First-principles data

Q: What does r2SCAN give for cubic Na₂BiNbO₆ (Fm3̄m, cubic) (remark: doubtful)?
A: The hole conductivity effective mass (directional harmonic mean) is 1.534 m_0.